Tl3BiBr6 (space group P42/m, tetragonal) by HSE06 -> theoretical least direct gap 3.36 eV
ordered CsTe0.5Se1.5 (space group Cm, monoclinic) by r2SCAN+rVV10 -> theoretical least direct gap 2.19 eV